We ran r2SCAN+rVV10 on orthorhombic Ag3 Se2 Ta1 Te2 (Cmm2) and found that its highest phonon frequency is 258 cm-1, its highest longitudinal phonon frequency at gamma is 258 cm-1, its mean phonon frequency is 122 cm-1, its Debye temperature of the mean phonon frequency is 234 K, its widest phonon gap is 44 cm-1 and its zero point energy is 22.7 meV/atom. When electrons in ZnVO3F (P21/m) is calculated with r2SCAN + spin-orbit coupling (remark: The electrons are so heavy that they may hop rather than move in bands, which the calculation assumes), the highest power factor over relaxation time (300 K) is 9.1 ×10¹⁰ W/(m K² s), the highest power factor over relaxation time (600 K) is 20 ×10¹⁰ W/(m K² s) and the highest power factor over relaxation time (900 K) is 22 ×10¹⁰ W/(m K² s). When rhombohedral ordered ZnTe0.5Se0.5 (R3m) is calculated with r2SCAN+rVV10, the computed least direct gap with spin-orbit coupling is 0.77 eV. In experiments on ZnTe0.5Se0.5 (alloy, F-43m), the band gap is 2.3 eV. We ran r2SCAN+rVV10 on cubic P2 Sr4 Te1 (Fd-3m) (T/K = 300) and found that its frequency below which heat is carried (50%) is 30 cm-1 and its frequency below which heat is carried (90%) is 92 cm-1.